Compound	System	Functional	Remark	Result
hydroxylated monoclinic HfO2(-111) slab with a terminal OH density of 2.3 nm⁻² and a bridging OH density of 2.3 nm⁻²	tetrakis(dimethylamido)hafnium adsorbed on a full inhibitor layer of aniline (bound by aniline + OH* → C6H6N* + H2O; 4.6 per nm²), less one molecule per cell,, supercell area of 1.31 nm²	transition-state theory on HSE06-D3(BJ)//r2SCAN+rVV10	not checked against measurements; with estimated vibrations	Arrhenius activation energy of molecular desorption (250 °C) 0.69 eV; log10 of the rate constant of molecular desorption in s⁻¹ (150 °C) 10.8; log10 of the rate constant of molecular desorption in s⁻¹ (250 °C) 12.4
AlN(0001), with NH2 on three in four of the top Al atoms and NH3 on the rest, carrying the product of Ru(chd)(CO)3 → Ru(chd)(CO)2* + CO	reaction Ru(chd)(CO)2* + H2 → RuH(CO)2(chd·H)*, supercell area of 1.00 nm²	HSE06-D3(BJ)//r2SCAN+rVV10	not checked against measurements; the polar slab has an unscreened field; the surface rearranged as it relaxed	activation barrier (from the adsorbed state) 0.47 eV; transition-state energy (relative to the separated reactants) 0.21 eV; reaction energy (from the separated reactants to the adsorbed products) -0.68 eV
(2×1)-O/W(110) with 1/2 ML of O at 3-fold sites	reaction [C4H9S]* + Ru(EtCp)2 → EtCp* + [C4H9S]Ru(EtCp) (Ru(EtCp)2 = bis(ethylcyclopentadienyl)ruthenium) at a full inhibitor layer of butanethiol (bound by BuSH → C4H9S* + ½ H2; 5.3 per nm²), 1.70 nm² surface unit cell, gas-phase pressure of 10 Pa	transition-state theory on optB88-vdW//r2SCAN+rVV10	not checked against measurements; an inhibitor lifts off the surface, over an unknown barrier; from a constrained structure, not a true saddle; the final products' energy is unknown; with estimated vibrations	log10 of the net rate per site in s⁻¹, ignoring competing reactions (150 °C) -63.8; log10 of the net rate per site in s⁻¹, ignoring competing reactions (250 °C) -51.8; log10 of the net rate per site in s⁻¹, ignoring competing reactions (350 °C) -43.6
disordered RuO2 layer on Ru(0001), with 3.8 OH per nm² (a model of ruthenium's native oxide), carrying the product of O-H* + MoOF4 → O-MoOF3* + HF	reaction MoOF3* + H2 → MoHOF2* + HF, 1.57 nm² cell	optB88-vdW//r2SCAN+rVV10	not checked against measurements; its electronic state is in doubt; one patch of a glass that a learned potential made	activation barrier (from the adsorbed state) 1.60 eV; transition-state energy (relative to the separated reactants) 1.48 eV; reaction energy (from the separated reactants to the adsorbed products) 0.93 eV; reaction energy (from the separated reactants to the separated products) 1.20 eV; desorption energy of the gaseous product 0.27 eV
(2×1)-O/Mo(110) with 1/2 ML of O at 3-fold sites	inhibitor layer of aniline (bound by aniline → C6H6N* + ½ H2), 1.82 nm² supercell, coverage of 0.6 molecules/nm²	r2SCAN+rVV10	-	work function 4.58 eV
clean (100) surface of copper	reaction MoCl5 → MoCl5* (between the inhibitors) at a full inhibitor layer of butanethiol (bound by BuSH → C4H9S* + ½ H2; 5.9 per nm²), less one molecule per cell,, 1.01 nm² surface unit cell, gas-phase pressure of 10 Pa	transition-state theory on r2SCAN+rVV10	not checked against measurements; from a constrained structure, not a true saddle; the inhibitors move aside, over an unknown barrier; the reference layer relaxed to a lower form; the top may be a constrained point on the way into the layer; with estimated vibrations	log10 of the reverse rate constant in s⁻¹ (400 °C) 2.4
amorphous Si3N4 film surface with NH2 and NH site densities of 4.3 and 4.3 nm⁻², respectively	reaction [C6H12BO2]* + Ru(tmm)(CO)3 → [C6H12BO2]Ru(tmm)(CO)2* + CO (Ru(tmm)(CO)3 = tricarbonyl(trimethylenemethane)ruthenium) at a full inhibitor layer of pinacolborane (bound by HBpin + H* → BC6H12O2* + H2; 1.7 per nm²), less one molecule per cell,, supercell area of 1.16 nm²	r2SCAN+rVV10	not checked against measurements; its edge-sharing tetrahedra may be unusually reactive; one patch of a glass that a learned potential made; the slab has a lower form	transition-state energy (relative to the separated reactants) 1.27 eV; activation barrier (from the adsorbed state) 2.06 eV; reaction energy (from the separated reactants to the adsorbed products) 0.98 eV; reaction energy (from the separated reactants to the separated products) 1.15 eV
clean amorphous Al2O3	bis(ethylcyclopentadienyl)ruthenium adsorbed on a full inhibitor layer of aniline (bound by aniline → C6H6N* + H*; 2.7 per nm²), less one molecule per cell,, supercell area of 1.11 nm²	r2SCAN+rVV10	crowded by its periodic images; one patch of a glass that a learned potential made	shortest distance from the molecule's H to the surface's Al 2.73 Å; height of the precursor's Ru above the undisturbed layer's top heavy atom -1.2 Å; net Bader charge of the adsorbed molecule -0.03 e
clean (100) surface of TiN	reaction [C2H5S]* + MoCl5 → Cl* + [C2H5S]MoCl4* at a full inhibitor layer of diethyl disulfide (bound by Et2S2 → 2 C2H5S*; 2.8 per nm²), less one molecule per cell,, 1.78 nm² surface unit cell, gas-phase pressure of 10 Pa	transition-state theory on optB88-vdW//r2SCAN+rVV10	not checked against measurements; from a constrained structure, not a true saddle; with estimated vibrations	log10 of the reaction probability per collision (400 °C) 0.0
methylated amorphous SiO2 (a model of SiOCH), with 2.8 Si-CH3 and 1.4 OH per nm²	reaction [C4H10O3P]* + Ru(PhEt)(Et-chd) → [C4H10O3P]Ru(PhEt)* + Et-chd (Ru(PhEt)(Et-chd) = (1-ethyl-1,4-cyclohexadiene)(ethylbenzene)ruthenium) at a full inhibitor layer of butylphosphonic acid (bound by BuPO3H2 + OH* → PC4H10O3* + H2O; 0.7 per nm²), 1.45 nm² cell, gas at 10 Pa	transition-state theory on rev-vdW-DF2//r2SCAN+rVV10	not checked against measurements; from a constrained structure, not a true saddle; one patch of a glass that a learned potential made; the constraint may raise the top; the products lie above the transition state; the slab may have a lower form; with estimated vibrations	log10 of the net rate per site in s⁻¹, ignoring competing reactions (150 °C) -28.2; log10 of the net rate per site in s⁻¹, ignoring competing reactions (250 °C) -23.2; log10 of the net rate per site in s⁻¹, ignoring competing reactions (350 °C) -19.9
bare NiAl(110)	reaction [C6H6N]* + Ru(EtCp)2 → EtCp* + [C6H6N]Ru(EtCp) (Ru(EtCp)2 = bis(ethylcyclopentadienyl)ruthenium) at a full inhibitor layer of aniline (bound by aniline → C6H6N* + ½ H2; 4.3 per nm²), 0.92 nm² cell, gas at 10 Pa	transition-state theory on rev-vdW-DF2//r2SCAN+rVV10	not checked against measurements; a structure isn't fully relaxed; a surface atom is drawn up, over an unknown barrier; from a constrained structure, not a true saddle; with estimated vibrations	log10 of the rate constant of the reaction from the adsorbed state in s⁻¹ (250 °C) -35.8
bare CoSi2(111) slab with a Si-Co-Si top trilayer	HfCl4 adsorbed on a full inhibitor layer of aniline (bound by aniline → C6H6N* + H*; 3.6 per nm²), less one molecule per cell,, supercell area of 1.10 nm²	rev-vdW-DF2//r2SCAN+rVV10	not checked against measurements	molecular adsorption energy (negative if bound) -1.03 eV
model of the native oxide film on cobalt, wurtzite CoO(0001) with bridging OH at a surface density of 5.7 nm⁻²	bis(tert-butylimido)bis(dimethylamido)molybdenum adsorbed, supercell area of 1.40 nm²	HSE06-D3(BJ)//r2SCAN+rVV10	not checked against measurements	molecular adsorption energy (negative if bound) -1.63 eV
silicon (100)-(2×1) surface in which every dimer carries one NH2 group and one hydrogen atom (NH2 always on the same side of the row)	reaction N-H* + MoCl5 → N-MoCl4* + HCl, supercell area of 1.18 nm²	optB88-vdW//r2SCAN+rVV10	not checked against measurements; other bonds change too; the adsorbed by-product has given its proton to another atom	reaction energy (from the separated reactants to the adsorbed products) -1.43 eV; desorption energy of the gaseous product 0.77 eV
(0001)-oriented wurtzite ZnO with a hydroxyl-terminated surface carrying 5.6 bridged OH groups/nm²	reaction MoO2Cl2 → MoO2Cl* + Cl* at a full inhibitor layer of (dimethylamino)trimethylsilane (bound by SiMe3(NMe2) + H* → SiC3H9* + C2H7N; 2.8 per nm²), less one molecule per cell,, supercell area of 1.44 nm²	r2SCAN+rVV10	not checked against measurements; the polar slab has an unscreened field	transition-state energy (relative to the separated reactants) -1.97 eV; activation barrier (from the adsorbed state) 0.41 eV; shift of the transition-state energy by the inhibitor (inhibited less uninhibited surface, each at its best site) 1.45 eV; reaction energy (from the separated reactants to the adsorbed products) -2.61 eV
clean (0001) surface of ruthenium	H2 adsorbed on a full inhibitor layer of isopropanol (bound by iPrOH → C3H7O* + ½ H2; 3.8 per nm²), supercell area of 1.57 nm²	r2SCAN+rVV10	this method missed its lab check on layers' densities and losses; the adsorbed molecule has a nearly broken bond	molecular adsorption energy (negative if bound) -0.45 eV
bare Ru(0001) versus amorphous SiO2 with 4.1 Si-CH3 per nm²	initial uptake of bis(cyclopentadienyl)ruthenium with no inhibitor, P_prec = 10 Pa	transition-state theory on optB88-vdW//r2SCAN+rVV10 (no better than guessing on published processes)	r2SCAN+rVV10 missed its lab check on sticking probabilities; first steps on ideal surfaces, not a film's selectivity; one patch of a glass that a learned potential made; the limits are for a further step that takes 1 s or no time; the slab may have a lower form; this approach missed its lab check on selectivity; uptake on Ru(0001) may be too high; uptake on methylated SiO2 may be too low	lower limit of log10 of the uptake rate on Ru(0001) over that on methylated SiO2 (150 °C) 48.0; lower limit of log10 of the uptake rate on Ru(0001) over that on methylated SiO2 (250 °C) 39.6; lower limit of log10 of the uptake rate on Ru(0001) over that on methylated SiO2 (350 °C) 33.8; upper limit of log10 of the uptake rate on Ru(0001) over that on methylated SiO2 (150 °C) 57.5; upper limit of log10 of the uptake rate on Ru(0001) over that on methylated SiO2 (250 °C) 49.7; upper limit of log10 of the uptake rate on Ru(0001) over that on methylated SiO2 (350 °C) 44.4
amorphous WO3 surface bearing 4.1 OH groups per square nanometer, a model of the native oxide on W metal	reaction Mo(MeCp)(CO)2(NO) → Mo(MeCp)(CO)(NO)* + CO (Mo(MeCp)(CO)2(NO) = dicarbonyl(methylcyclopentadienyl)(nitrosyl)molybdenum), supercell area of 1.46 nm²	HSE06-D3(BJ)//r2SCAN+rVV10	not checked against measurements; its electronic state is in doubt; one patch of a glass that a learned potential made	reaction energy (from the separated reactants to the adsorbed products) 0.34 eV; reaction energy (from the separated reactants to the separated products) 0.55 eV; desorption energy of the gaseous product 0.21 eV
hydroxylated hexagonal La2O3(0001), with 10.0 OH per nm²	HfCl4 adsorbed on a full inhibitor layer of butanethiol (bound by BuSH + OH* → C4H9S* + H2O; 5.8 per nm²), less one molecule per cell,, 1.20 nm² cell	transition-state theory on optB88-vdW//r2SCAN+rVV10	not checked against measurements; the slab has a lower form; the surface has many forms, and lower ones may exist; with estimated vibrations	Arrhenius activation energy of molecular desorption (250 °C) 0.64 eV; log10 of the rate constant of molecular desorption in s⁻¹ (150 °C) 8.8; log10 of the rate constant of molecular desorption in s⁻¹ (250 °C) 10.3; log10 of the rate constant of molecular desorption in s⁻¹ (350 °C) 11.3
(0001)-oriented 4H-SiC whose topmost Si atoms each carry one OH	reaction O-H* + HfCp(NMe2)3 → O-Hf(C5H5)(NMe2)2* + HNMe2 (HfCp(NMe2)3 = (cyclopentadienyl)tris(dimethylamido)hafnium), supercell area of 0.98 nm²	ωB97M-V//r2SCAN+rVV10	not checked against measurements; on the hexagonally stacked one of this polytype's two terraces	reaction energy (from the separated reactants to the separated products) -0.97 eV; reaction energy (from the separated reactants to the separated products, with the surface annealed) -1.15 eV